Computed values

amorphous InGaZnO4, O atom (bonded to 2 In and 1 Ga; to 3 In and 1 Ga without the defect; 2.49 Å from the defect) at an O vacancy (charge 0; the missing O was bonded to 3 In and 1 Ga; nearest metals In at 1.7 Å, In at 2.2 Å, Ga at 2.2 Å, In at 2.3 Å and Ga at 3.5 Å) by LAK on r2SCAN geometries (remark: such values missed their lab check; a learned potential made the glass; it may ionize in a larger cell) → ¹⁷O quadrupole coupling C_Q (eQV_zz/h) 6.06 MHz
amorphous phase of In-Ga-Zn-O with 1:4:1 cation stoichiometry, O atom (bonded to 1 In and 2 Ga; 3.13 Å from the defect) at an O vacancy holding one H (charge +1; as H on metal; the missing O was bonded to 1 In and 2 Ga; nearest metals Zn at 2.0 Å, In at 2.3 Å, Ga at 2.7 Å, Ga at 3.1 Å and Ga at 3.4 Å) by HSE06 on r2SCAN geometries (remark: such values missed their lab check; a learned potential made the glass; includes a lasting rearrangement of the glass) → ¹⁷O quadrupole coupling C_Q (eQV_zz/h) 3.95 MHz
amorphous In-Zn oxide (In:Zn = 5:1), O atom (bonded to 4 In; 2.94 Å from the defect) at interstitial H (charge -1; as a hydroxyl; nearest metals In at 2.6 Å, In at 2.7 Å, In at 2.8 Å, In at 2.9 Å and In at 2.9 Å) by LAK on r2SCAN geometries (remark: such values missed their lab check; a learned potential made the glass; it may ionize in a larger cell; metals trap two of the electrons, and in HSE06 such forms are almost never as stable as charge +1; includes a lasting rearrangement of the glass) → ¹⁷O quadrupole coupling C_Q (eQV_zz/h) 2.01 MHz
amorphous phase of In-Ga-Zn-O with 1:3:2 cation stoichiometry, O atom (bonded to 2 Ga and 1 Zn at 1.84 to 1.96 Å), melt-quench model no. 4, without defects by r²SCAN (remark: such values missed their lab check; a learned potential made the glass) → ¹⁷O quadrupole coupling C_Q (eQV_zz/h) 5.68 MHz, quadrupolar asymmetry parameter ηQ 0.71